Calculated properties

Q: What does r2SCAN+rVV10 give for 1T-MnSe2 (P-3m1) (+2.25% biaxial strain in the (0001) plane, other dimensions held)?
A: The nearest-neighbor distance averaged over all atoms is 2.509 Å, the minimum first-shell distance around Se is 2.509 Å and the maximum distance from Se to its first-shell neighbors is 2.509 Å.

Task: estimate the r2SCAN result for AlZr2Ti (P4/mmm, tetragonal) (in the unit cell of MgZr2Ti).
Answer: nearest-neighbor distance averaged over all atoms 3.038 Å and average distance from the Al site to its 12 nearest neighbors 3.141 Å

Q: What does r2SCAN give for ScZrAu6 (P4/mmm, tetragonal) (in the unit cell of ScZrRh6)?
A: The nearest-neighbor distance averaged over all atoms is 2.755 Å and the average distance from the Au site to its 12 nearest neighbors is 2.767 Å.

Task: estimate the r2SCAN result for ScGa2N3 (Immm, orthorhombic) (in the unit cell of ScIn2N3).
Answer: nearest-neighbor distance averaged over all atoms 2.244 Å and average distance from the Ga site to its 6 nearest neighbors 2.289 Å

Task: estimate the r2SCAN result for Sc2CuAgSn2S6 (Cm, monoclinic) (uniaxially strained by +2% along [100], zero transverse strain).
Answer: nearest-neighbor distance averaged over all atoms 2.440 Å, minimum first-shell distance around Cu 2.270 Å and maximum distance from Cu to its first-shell neighbors 2.386 Å

Task: estimate the r2SCAN result for YNaSTe (R3m, rhombohedral) (in the unit cell of YInSTe).
Answer: nearest-neighbor distance averaged over all atoms 2.987 Å and average distance from the Na site to its 7 nearest neighbors 3.444 Å

Q: What does HSE06+D3 give for WSSe (P-6m2, hexagonal) (+2.4% [1-100]/[0001] shear strain)?
A: The nearest-neighbor distance averaged over all atoms is 2.452 Å, the minimum first-shell distance around S is 2.403 Å and the maximum distance from S to its first-shell neighbors is 2.405 Å.

Q: What does r2SCAN give for MnPt5 (Cmmm) (+2% biaxial strain in the (010) plane, other dimensions held)?
A: The nearest-neighbor distance averaged over all atoms is 2.767 Å, the minimum first-shell distance around Mn is 2.754 Å and the maximum distance from Mn to its first-shell neighbors is 2.820 Å.

Q: What does r2SCAN give for Y10CuAu (I4/mmm, tetragonal) (in the unit cell of La10CuAu)?
A: The nearest-neighbor distance averaged over all atoms is 3.418 Å and the average distance from the Y site to its first coordination shell is 3.665 Å.

Task: estimate the r2SCAN result for zirconium silicate (I4_1/amd, tetragonal) ((110) in-plane biaxial strain of +2%, no out-of-plane cell relaxation).
Answer: nearest-neighbor distance averaged over all atoms 1.729 Å, minimum first-shell distance around O 1.642 Å and maximum distance from O to its first-shell neighbors 1.642 Å

Q: What does PBEsol give for Sr3As2 (P-3m1) (on the lattice of Ca3As2)?
A: The nearest-neighbor distance averaged over all atoms is 2.953 Å and the average distance from the Sr site to its first coordination shell is 3.186 Å.

Q: What does PBEsol give for Ba3Ca (Pm-3m, cubic) (in the unit cell of Ba3Sr)?
A: The nearest-neighbor distance averaged over all atoms is 4.330 Å and the average distance from the Ca site to its 12 nearest neighbors is 4.330 Å.